Calculated properties

Q: What does r2SCAN-L give for rock salt VN (at 4 GPa)?
A: The DOS within ~0.2 eV of EF is 0.849 states/eV per atom and the mean carrier speed at the Fermi energy is 4.214 10⁵ m/s.

Task: estimate the DFT (PBEsol) result for intermetallic SrCuSn in P63/mmc.
Answer: DOS within ~0.2 eV of EF 0.906 states/eV per atom, polycrystalline shear modulus in the Voigt-Reuss-Hill approximation 19.54 GPa, E_VRH 51.52 GPa, single-crystal elastic constant C11 90.25 GPa, single-crystal elastic constant C12 53.29 GPa and single-crystal elastic constant C13 35.06 GPa